DFT results

1. Al2 Co9 Pt1 in P-3m1, 2.5 GPa: DFT-PBEsol electronic DOS in a window of about ±0.4 eV centered on the Fermi energy 1.133 states/eV per atom, spin polarisation of the electronic states near the Fermi level -61.86 %, maximum local spin moment 1.769 μ_B
2. As4 Hf1 Ir3 Rh3 in Amm2, biaxially strained by +2% in the (100) plane, cell otherwise fixed: rev-vdW-DF2 electronic DOS in a window of about ±0.4 eV centered on the Fermi energy 0.535 states/eV per atom, elastic strain energy 14.40 meV atom⁻¹, average in-plane normal stress (+ tensile, − compressive) 6.800 GPa
3. Cu1 Ni2 Sn1 in P3m1: DFT-PBEsol electronic DOS in a window of about ±0.4 eV centered on the Fermi energy 0.594 states/eV per atom
4. Ba2 Cu1 La2 O6 in I4/mmm: DFT-r2SCAN (remark: doubtful) electronic DOS in a window of about ±0.4 eV centered on the Fermi energy 0.091 states/eV per atom
5. N1 O1 Sb1 in P2_1/c: DFT-PBE (remark: doubtful) electronic DOS in a window of about ±0.4 eV centered on the Fermi energy 0.096 states/eV per atom
6. Mo1 N2 Nb1 in P-3m1: DFT-r2SCAN electronic DOS in a window of about ±0.4 eV centered on the Fermi energy 0.411 states/eV per atom
7. Co1 Mn1 Pd1 in I4mm: DFT (LDA) electronic DOS in a window of about ±0.4 eV centered on the Fermi energy 1.224 states/eV per atom, maximum local spin moment 2.650 μ_B
8. Pb4 S4 Se4 Zn1 in R3m: PBE+D3(BJ) electronic DOS in a window of about ±0.4 eV centered on the Fermi energy 0.484 states/eV per atom